Calculated properties

[GGA-PBEsol] Tl₂ZrCl₄IBr (Cm, #8) (remark: doubtful): hole mass (harmonic mean over directions) = 1.115 m_e
[r2SCAN+rVV10] LiTlGeF6 (P312): hole mass (harmonic mean over directions) = 1.259 m_e